Simulation summary

Compound, Space group, Case, Method, Remark, Result
hexagonal GaN, -, "Be incorporated on the Ga sublattice next to P incorporated on the N sublattice (Be_Ga–P_N), charge 0, spin 1/2, about Cs symmetry, nucleus: Ga with 4 N at 1.94 to 1.95 Å, 4.77 Å from the atom with the most spin, mean of 2 alike", r2SCAN on HSE06 geometries, the isotropic part lacks core polarization; in a test radical the isotropic part was over 25% off the all-electron value, isotropic hf interaction constant a of ⁶⁹Ga 14.9 MHz; ⁶⁹Ga anisotropic hyperfine parameter b (A∥ = a + 2b) 5.52 MHz
dissociation of adsorbed CH3 into CH2* and H* on Al-terminated NiAl(100), -, -, r2SCAN+rVV10//rev-vdW-DF2, the same calculation in rev-vdW-DF2 missed its lab check, activation barrier relative to the adsorbed reactant 1.35 eV
SiH2Cl adsorbed on Si-terminated IrSi(011) (axes b < a < c) precovered with 4.4 PF3 per nm², -, surface cell area 1.57 nm², rev-vdW-DF2, -, minimum bond length from adsorbed-species silicon to surface iridium 2.32 Å; minimum bond length from adsorbed-species chlorine to surface silicon 2.37 Å; longest Si-H bond length in the adsorbate 1.49 Å; d(Si–Cl) in the adsorbate 2.24 Å
α-cristobalite SiO2(101) surface with 4.9 single silanol groups/nm², -, "reaction O-SiCl3* + H2 → O-SiHCl2* + HCl (co-reactant's ligand exchange; following O-H* + SiCl4 → O-SiCl3* + HCl; the grafted Si is bonded to one O of the surface), 1.63 nm² supercell", HSE06-D3(BJ)//r2SCAN+rVV10, not checked against measurements, "E(pre-reaction complex) − E(surface) − E(gas-phase reactant) -0.09 eV; final-state energy with the by-product desorbed, referenced to the isolated reactants 0.84 eV; reaction energy ΔE at the best site sampled, with reactants and products at infinite separation 0.79 eV; net energy change for adsorption plus surface reaction, starting from separated reactants and excluding product desorption 0.59 eV; ΔE for desorption of the volatile product 0.25 eV"
clean (10-10) face of InN, -, "reaction N2H4(g) → N2H3* + H* (dissociative adsorption; N2H3 goes to the In atom and H to the N atom) at two bonded surface atoms (bare In and bare N), 1.61 nm² surface cell", r2SCAN+rVV10, this method missed its lab check on barriers, "activation energy with respect to the adsorbed reactant 0.66 eV; ETS relative to separated reactants -1.26 eV; Ea,rev 1.57 eV"
atomic Ca incorporated interstitially in silicon-rich a-SiN:H ([H] = 13 at.%), -, "q = +2, EF = Eg/2 above the VBM, average of the lowest-energy sites of all cells", r²SCAN, not checked against measurements; the glass is a bond-switching model, insertion energy relative to bulk Ca -0.74 eV; solution energy relative to a free calcium atom -2.85 eV
"Al2O3 (amorphous, 7.2 surface OH per nm²)", -, "Ru atom (in a molecule with no bond to the surface; bonded to 7 C) of intact adsorbed tricarbonyl(1,3-cyclohexadiene)ruthenium, adsorbate coverage of 0.90 per nm²", r2SCAN+rVV10, "one small patch, and a learned potential made the glass; the surface is metastable, as it has a lower form", d_min(Ru–C) 1.89 Å; largest bond length d(Ru–C) 2.24 Å; height above the topmost non-hydrogen atom of the adsorbate-free surface 1.6 Å
amorphous indium zinc oxide with an atomic In:Zn ratio of 1:1, -, "O atom (of a hydroxyl; neighbours In at 2.08 Å (which has 5 O), In at 2.29 Å (6 O), In at 2.44 Å (6 O); H at 0.971 Å; 0.97 Å from the defect) at interstitial H (charge -1; as a hydroxyl; nearest metals In at 2.6 Å, In at 2.7 Å, In at 3.2 Å, In at 3.2 Å and In at 3.4 Å)", r²SCAN, "not checked against measurements; a learned potential made the glass; it may ionize in a larger cell; metals trap two of the electrons, and in HSE06 such forms are almost never as stable as charge +1; without the cell's charged background, about 0.2 eV higher per unit of positive charge; with the core hole its sign may differ", initial-state contribution to the O 1s binding energy shift from the average over O atoms in the defect-free film 0.74 eV; initial-state chemical shift of the O 1s XPS binding energy from the same atom's defect-free value 0.61 eV
SnS2, P-3m1, "1T polytype, in shear on (0001) along [-1100], other stresses relaxed", optB88-vdW, "the same calculation in r2SCAN+rVV10 missed its lab check; the indices depend on the axes' setting, which may be turned 180° about c from the usual one", theoretical shear strength at the first true-stress peak 1.01 GPa
a bilayer of MoSiGeN4 (N-Si-N-Mo-N-Ge-N from the bottom) on WSi2N4 in AbBcBbA BcCaCcB stacking, -, "sites lettered from the bottom, anions in capitals, strained to a common lattice", r2SCAN+rVV10, not checked against measurements, interlayer distance between facing atomic planes 2.988 Å; electrostatic potential difference (vacuum above minus vacuum below) -434.0 mV; wavenumber of the rigid-layer shear mode 16.7 1/cm; wavenumber of the rigid-layer breathing mode 29.9 1/cm; sheet density of electrons donated by the lower layer to the upper layer -2.94 ×10¹² cm⁻²
hexagonal La2O3, -, "Zr incorporated on the La sublattice (Zr_La), charge 0, spin 1/2, about Cs symmetry, nucleus: La with 7 O at 2.36 to 2.69 Å, 4.02 Å from the atom with the most spin, mean of 2 alike", HSE, hardly checked against measurements for such a metal; this charge is never the stable one; the isotropic part lacks core polarization, principal ¹³⁹La hyperfine coupling of smallest magnitude 12.1 MHz; principal ¹³⁹La hyperfine coupling of second-largest magnitude 12.4 MHz; largest-magnitude principal value of the ¹³⁹La hyperfine tensor 14.1 MHz
hydroxyl-covered monoclinic HfO2(001) with a bridging OH density of 7.6 × 10¹⁴ cm⁻², -, "surface Hf atom (bonded to 6 O, and to O of the adsorbate; 1.2 Å below the adsorbate-free surface's top heavy atom) beside intact adsorbed N2O, adsorbate coverage of 0.95 per nm²", PBEsol ΔSCF on r2SCAN+rVV10 geometries, "its lab check passed, but had no case like this; its calibration, in a metal, may not carry over; less sure for a transition metal in a compound", "Hf 4f7/2 core-level binding energy (CLBE, from the surface's pre-adsorption vacuum level, aligned to one measured peak) 21.09 eV"
a-Si4O5N2, -, "reaction Si-O + HBr → Si-Br + H-O of one molecule with one Si-O bond, at a typical Si–O–Si linkage of 149°, breaking bond 1.61 Å, target Si bonded to 3 O and 1 N, leaving O to 2 Si", r2SCAN on r2SCAN+rVV10 geometries, "barely checked against measurements; a learned potential made the glass; probably about 0.2 eV too low, to judge by coupled cluster on molecules; the attacked bond doesn't fully break", transition state energy ETS (referenced to the free gas and pristine glass) 2.56 eV; energy barrier relative to the most stable pre-reaction complex at the bond 0.67 eV
H2 adsorbed on Si-terminated PtSi(011) (axes b < a < c) precovered with 15.8 Si per nm², -, surface cell area 1.58 nm², optB88-vdW//rev-vdW-DF2, the same calculation in rev-vdW-DF2 missed its lab check on clean surfaces; an adsorbed state may be short-lived; the search may have missed a lower arrangement of the layer, adsorption energy relative to that on the clean surface (positive = destabilized) -0.01 eV
Zn at the Σ11 (113)[1-10] symmetric tilt grain boundary in bcc Mo, -, solute coverage of one atom per 0.99 nm², RPBE, only its sign in r2SCAN was checked against measurements, "Rice-Wang ΔW_sep per solute, most favorable free-surface site on either side of the fracture (< 0 embrittling) -1.03 eV"
near-interfacial C-on-O defect (H added) in Al2O3 (amorphous) on In2O3(001) (bixbyite), -, "2.5 Å deep in bixbyite-phase In2O3, relative to interface 1", HISS, one site in one model; a metastable level in HSE06; the passivant doesn't stay bonded at the defect; includes a wider rearrangement of the stack; its depth differs with its charge; the same calculation in HSE06 missed its lab check, charge-transition level (+4/+3) above the valence band edge of bixbyite In2O3 1.43 eV
"aqueous conversion of [Ce(C5HF6O2)(H2O)6]²⁺ (square antiprismatic, doublet, ligand bound by 2 carbonyl O) to [Ce(C5HF6O2)(H2O)5]²⁺ (pentagonal bipyramidal, doublet, ligand bound by 2 carbonyl O)", -, "balanced by liquid water; ligand, in any protonation state: hexafluoroacetylacetonate", r2SCAN-D4/SMD//B3LYP-D4 with no outer waters, "not checked against measurements; Ce's f orbital was held fixed, which can move it by several kJ/mol", ΔG° at 25 °C 17.2 kJ/mol
β-Ga2O3, -, "Ti incorporated on the Ga sublattice next to an O vacancy (Ti_Ga–V_O), mean bond lengths 2.00 Å to the 6 O neighbours of the Ga site and 2.01 Å to the 4 Ga neighbours of the O site, net magnetization 1 μB at charge +2 and 0 μB at charge +1, metastable configuration of charge +1", r²SCAN, one charge is never the lowest (negative U); it has rearranged away from the named sites; the pair isn't bound at some charges; the host also self-traps holes; such energies were too low in their lab check, "Eem for hole capture at q = +1 (vertical, if radiative) 0.48 eV"
"amorphous multicomponent oxide with In, Ga and Zn cations in a mole ratio of 2:1:3", -, "O atom (bonded to 2 In and 1 Ga at 1.89 to 2.13 Å), quenched sample no. 4, free of defects", r2SCAN with semicore states, such values missed their lab check; a learned potential made the glass, C_Q(¹⁷O) -1.22 MHz
"clean Si(001)-2×1, with its top layer of P", -, "neutral In atom on Si's site, 2.36 nm² cell", HSE06-D3(BJ)//r2SCAN+rVV10, "its electronic state is in doubt; its k-points omit Γ, so the gap may be too wide", "calculated slab gap (with surface states) for In in the second atomic layer 0.54 eV; slab HOMO level with In in the first subsurface atomic layer, relative to vacuum -6.00 eV; LUMO of the slab with In in the second atomic layer vs. vacuum -5.46 eV; calculated gap of the thin slab with its surface states (with In in the third atomic layer (between the dimer rows)) 0.18 eV; highest occupied level of the slab (with In in the third atomic layer (between the dimer rows), relative to vacuum) -5.97 eV; lowest unoccupied level of the slab (with In in the third atomic layer (between the dimer rows), relative to vacuum) -5.79 eV"
the reaction Rh(acac)(cod)* → Rh(acac)* + cod* on Rh(111) precovered with 23.5 B per nm², -, "1.57 nm² cell, acac: acetylacetonate, cod: 1,5-cyclooctadiene", harmonic transition-state theory on RPBE//rev-vdW-DF2, "the layer has a lower arrangement that the search missed; the barrier may be far too high, as the path may not begin at the reactant's lowest pose; the surface itself rearranges; the layer rearranges into a higher form than its reference, and a lower one may exist; the search may have missed a lower arrangement of the layer; the path may rise further; only an estimate, as no saddle converged; may be too fast, as any rise to the separated fragments isn't counted", log₁₀ of the surface reaction probability per collision from the gas phase at 300 °C -9.4
tetragonal BaTiO3, P4mm, "Ag incorporated on the Ti sublattice (Ag_Ti), Δμi = 0 for all elements, relative to the elemental phases", rev-vdW-DF2 with HSE06 band edges, the perfect host is probably unstable at 0 K; not checked against measurements, E_form (EF at midgap) 9.97 eV; most stable charge state with the Fermi level at midgap -2 e
Si2CN4, Aea2, Sc on Si's site, r2SCAN with HSE06 band edges + a polaron self-interaction correction, such peaks were too low in GaN; this method missed its lab check on levels, peak photon energy emitted if electron capture by the 0 charge state is radiative 3.74 eV
"amorphous multicomponent oxide with In, Ga and Zn cations in a mole ratio of 10:1:1", -, "In atom (neighbours O at 1.98, 1.99, 2.08 and 2.10 Å; nearest metal In at 3.20 Å; 5.45 Å from the defect) at an O vacancy holding one H (charge 0; as H on metal; the missing O was bonded to 2 In and 1 Ga; nearest metals Ga at 2.1 Å, In at 2.4 Å, In at 2.8 Å, In at 3.2 Å and In at 3.5 Å)", HSE06 on r2SCAN geometries, not checked against measurements; a learned potential made the glass; it may ionize in a larger cell; this method's Ga and In couplings were 30 to 70% too small in two measured radicals; the isotropic part lacks core polarization; this form is never the stable one in HSE06, Fermi contact term for ¹¹⁵In 105 MHz; principal ¹¹⁵In hyperfine coupling constant of least magnitude 102 MHz; middle eigenvalue of the In-115 hyperfine matrix (ordered by magnitude) 103 MHz; largest-magnitude eigenvalue of the In-115 hyperfine matrix 110 MHz